Computed values

With PET-OMat-S+D3(BJ) (machine-learned potential), we obtain for a neutral V_Sb center (next to 3 Se and 3 Te) in a sheet of BiSb3Se2Te4 (relative to the pure elements, supercell of 20 atoms) a defect formation energy of 2.14 eV.